Simulation summary

r²SCAN gives a neutral S monovacancy in Cu2CdGeSeS3 in No. 8 a vacancy-induced Δμ_tot of 0.00 μB.